Simulation summary

formula & system & theory & remark & result \\
\hline
the reaction CH3C(O)O* + O* → CH2C(O)O* + OH* on Rh(100) & - & RPBE//rev-vdW-DF2 & not checked against measurements & reaction energy for separately adsorbed reactants and products 0.36 eV \\
the reaction COH* → OH* + C* on Hf/N-terminated HfN(100) & - & RPBE//rev-vdW-DF2 & not checked against measurements & reaction energy for separately adsorbed reactants and products -1.94 eV \\
SiF$_{2}$CH$_{3}$* → CH$_{3}$* + SiF$_{2}$* on Co/Si-terminated CoSi$_{2}$(110) & - & RPBE//rev-vdW-DF2 & not checked against measurements & reaction energy for separately adsorbed reactants and products 0.36 eV \\
CH$_{3}$OH* → CH$_{2}$OH* + H* on Ru(0001) already carrying 2.9 × 10¹⁴ PF$_{3}$/cm² & 1.02 nm² surface supercell & rev-vdW-DF2 & not checked against measurements & reaction energy for separately adsorbed reactants and products -0.14 eV \\
bare alpha-quartz SiO$_{2}$ (0001) with bridging-oxygen (siloxane) termination & reaction H2O → OH* + H* (dissociative adsorption), 1.44 nm² surface cell & rev-vdW-DF2//r2SCAN+rVV10 & not checked against measurements & reaction energy from separated reactants to product at the most stable site found -0.67 eV \\
SiHCl$_{3}$* dissociation into SiHCl$_{2}$* and Cl* on the Si-terminated (112) surface of tetragonal WSi$_{2}$ with 12.9 preadsorbed O atoms per nm² & 1.24 nm² surface supercell & RPBE//rev-vdW-DF2 & not checked against measurements; the surface itself rearranges; may include a further rebuilding of the surface & reaction energy for separately adsorbed reactants and products -0.08 eV \\
CH$_{3}$CH$_{2}$I* → CH$_{3}$CHI* + H* on Mo(110) already carrying 2.9 × 10¹⁴ (CH$_{3}$)$_{3}$CN/cm² & 1.75 nm² surface supercell & r2SCAN+rVV10//rev-vdW-DF2 & not checked against measurements & reaction energy for separately adsorbed reactants and products 1.42 eV \\
the reaction CNH* → CN* + H* on Al/Cu-terminated θ-CuAl2(101) & - & r2SCAN+rVV10//rev-vdW-DF2 & not checked against measurements & reaction energy for separately adsorbed reactants and products -0.31 eV \\
reaction (Cp)* → cyclo[CCHCHCHCH]* + H* on Al-terminated RuAl(100) precovered with 3.7 I per nm² & 1.07 nm² surface supercell & r2SCAN+rVV10//rev-vdW-DF2 & not checked against measurements & reaction energy for separately adsorbed reactants and products 0.57 eV \\
the reaction SiF4* → SiF3* + F* on Ir(100) & - & optB88-vdW//rev-vdW-DF2 & not checked against measurements & reaction energy for separately adsorbed reactants and products 0.17 eV \\
OOH(a) → OH(a) + O(a) on the Pt(111) facet & - & optB88-vdW//rev-vdW-DF2 & not checked against measurements & reaction energy for separately adsorbed reactants and products -1.80 eV \\
dissociation of adsorbed Al(N(CH$_{3}$)$_{2}$)(CH$_{3}$O) into adsorbed Al(CH$_{3}$O) and adsorbed N(CH$_{3}$)$_{2}$ on Al-terminated D023-ZrAl$_{3}$(110) & - & optB88-vdW//rev-vdW-DF2 & this method puts whole depositions too far uphill & reaction energy for separately adsorbed reactants and products 0.04 eV \\
reaction Cu(Me-amd)* + H* → Cu* + HMe-amd* on Al/Cu-terminated η2-CuAl(001) (axes b < c < a) & HMe-amd: N,N'-dimethylacetamidine, Me-amd: N,N'-dimethylacetamidinate & RPBE//rev-vdW-DF2 & this method puts whole depositions too far uphill & reaction energy for separately adsorbed reactants and products 0.16 eV \\
NiHCl* + H* -> NiCl* + H$_{2}$* step on the Al-terminated NiAl(100) slab & - & optB88-vdW//rev-vdW-DF2 & this method puts whole depositions too far uphill & reaction energy for separately adsorbed reactants and products 1.21 eV \\
MoF$_{3}$(ads) → MoF$_{2}$(ads) + F(ads) on tetragonal MoSi$_{2}$(110) (Mo/Si termination) & - & r2SCAN+rVV10//rev-vdW-DF2 & this method puts whole depositions too far uphill & reaction energy for separately adsorbed reactants and products 0.26 eV \\